MACE-MPA-0 (machine-learned potential) gives Nb6MoPd in I4/mmm, tetragonal ((110)-plane biaxial strain: -0.5%) an elastic strain energy of 0.780 meV/atom and an average of the two in-plane principal stresses (tension taken as positive) of -1.444 GPa.
DFT (r2SCAN) predicts that Al3Mo2Cu in P4/mmm, tetragonal ((001)-plane biaxial strain: +2%) has a mean atomic volume of 15.2 Å³/atom.